Within r²SCAN, amorphous Co₄P (remark: a learned potential made the glass) is found to have a density of 8.122 g/cm³, a mean coordination of 12.015, a mean bond length of 2.483 Å and a formation energy of -0.097 eV/atom.
amorphous B80H10O5Si5 at 2.341 g/cm³ was studied in r2SCAN+rVV10 (remark: a learned potential made the glass), where its Young's modulus equals 268.738 GPa, its mean coordination equals 5.576, its mean bond length equals 1.777 Å, its formation energy equals 0.042 eV/atom and its pressure equals 4.635 GPa.
Within r²SCAN, amorphous cobalt-nickel-hafnium-tantalum (49 at.% Co, 27 at.% Ni, 16 at.% Hf and 8 at.% Ta) (remark: a learned potential made the glass) is found to have a density of 11.3 g/cm³.
Within r²SCAN, amorphous zirconium-tantalum-nickel (59 at.% Zr, 34 at.% Ta and 7 at.% Ni) (remark: a learned potential made the glass; this method failed its lab check) is found to have a total thermal conductivity (600 K) of 11.1 W/(m K).
Within r2SCAN+rVV10, amorphous Si₀.₄₈₇C₀.₅₁₃:H (22 at.% H, mass density 1.914 g cm⁻³) (remark: a learned potential made the glass) is found to have a Young's modulus of 113.630 GPa, a mean bond length of 1.908 Å, a formation energy of 0.141 eV/atom and a pressure of -4.384 GPa.
amorphous nickel-tantalum-boron (65 at.% Ni, 30 at.% Ta and 5 at.% B) was studied in r²SCAN (remark: a learned potential made the glass; some cells are partly ordered), where its harmonic heat capacity (100 K) equals 0.157 J/(g K), its harmonic heat capacity (150 K) equals 0.202 J/(g K), its harmonic heat capacity (200 K) equals 0.226 J/(g K), its harmonic heat capacity (250 K) equals 0.239 J/(g K), its harmonic heat capacity (300 K) equals 0.247 J/(g K) and its harmonic heat capacity (400 K) equals 0.255 J/(g K).
F_O in amorphous La₂Hf₂O₇ (site-averaged, EF − E_VBM = 0, reservoirs: F₂ molecules and O₂ molecules) was studied in HSE (remark: this method failed its lab check; a learned potential made the glass), where its formation energy (charge +1) equals -4.01 eV.
amorphous Ta-Al-Hf-O (cation ratio Ta:Al:Hf = 36:35:29) was studied in r2SCAN+rVV10 (remark: a learned potential made the glass), where its mean Born charge (Al) equals 3.11 e, its mean Born charge (Hf) equals 4.96 e, its mean Born charge (O) equals -2.25 e and its mean Born charge (Ta) equals 5.49 e.